1. the reaction MoO2(acac)2* → MoO(acac)2* + O* on Mo(321) precovered with 7.8 H per nm², 1.67 nm² cell, acac: acetylacetonate: rev-vdW-DF2 (remark: this method missed its lab check on clean surfaces' barriers; the barrier may be far too high, as the path may not begin at the reactant's lowest pose; no saddle was found on the path) energy of the proposed path's top above the adsorbed reactant 1.01 eV, energy of the proposed path's top relative to the gas-phase reactant -5.38 eV